First-principles data

| formula | symmetry | system | functional | remark | result | experimental value |
|---|---|---|---|---|---|---|
| TiPtAl | P6_3/mmc | +1.2% uniaxial strain along [11-20] | DFT-PBEsol | without LO-TO splitting | ω_max(Γ) 340 1/cm | - |
| beta-GaSe | P6_3/mmc | -1% biaxial strain in the (10-10) plane | r2SCAN+D3(BJ) | - | strain energy per atom 1.143 meV/atom; mean in-plane normal stress in the tension-positive convention -0.758 GPa | - |
| LuNbO4 | Cmc2_1 | - | MACE-MPA-0 (machine-learned potential) | - | V/N 13.5 Å³/atom | - |
| Nb2GaC MAX phase | P63/mmc | - | DFT-r2SCAN | - | a 3.138 angstrom; lattice parameter c 13.55 angstrom; mass per unit volume 7.690 g/cm^3; mean nearest-neighbor separation 2.345 angstrom; smallest first-neighbour distance of niobium 2.186 angstrom; largest Nb–ligand distance in the first coordination shell 2.186 angstrom | a = 3.131 Å (Cr2AlC type), density = 7.73 g/cm³ |
| BaCa3O4 | P4/mmm | - | DFT (LDA) | - | C13 56.39 GPa; C33 202.8 GPa; C44 52.84 GPa; Hill-averaged Poisson ratio 0.261; vL (polycrystal) 6.523 km/s; vt (polycrystal) 3.711 km/s | - |
| TaNb2Mo2Rh | I4mm | - | DFT-HSE06 | - | formation enthalpy -0.32 eV per atom | - |
| Sc4Se3SCl4 | Fmm2 | - | HSE06+D3(BJ) | - | V/N 23.3 Å³/atom | - |
| Sr2Mg2PdPtSi4 | C222 | - | DFT-r2SCAN | - | mean density of states in a window of roughly ±0.2 eV centred on EF 0.306 states/eV per atom | - |
| HfRh2Cu | P4/mmm | - | r2SCAN+SOC | - | mean density of states in a window of roughly ±0.2 eV centred on EF 0.838 states/eV per atom; mean carrier speed at the Fermi energy 2.974 10⁵ m/s | - |
| Be4IrIn | F-43m | on the lattice of Be4IrAl | DFT-HSE06 | - | calculated smallest direct gap 1.563 eV | - |
| SrGe2Br6 | C2/m | - | DFT-HSE06 | doubtful: it includes the strain energy of another functional's geometry | formation enthalpy -1.17 eV per atom | - |
| MgHgS2 | C2/m | - | WC | doubtful | hole effective mass (harmonic mean over directions) 0.661 m0 | - |
| CsY2TlSe4 | P-6m2 | -0.5% uniaxial strain along [0001] | MS-B86bl | - | strain energy per atom 0.159 meV/atom; uniaxial normal stress (compression negative) -0.285 GPa | - |
| Ba2LuAuO6 | Fm-3m | - | PET-MAD-S 1.6+D3(BJ) (machine-learned potential) | without LO-TO splitting | ω_max(Γ) 696 1/cm | - |
| Ta2GaC MAX phase | P63/mmc | -1.2% uniaxial strain along [1-100] | DFT-HSE06 | - | mean density of states in a window of roughly ±0.2 eV centred on EF 0.294 states/eV per atom; strain energy per atom 2.028 meV/atom; uniaxial normal stress (compression negative) -3.896 GPa | - |
| Mg2ZrO4 | C2/m | - | r2SCANh | - | calculated smallest direct gap 5.329 eV | - |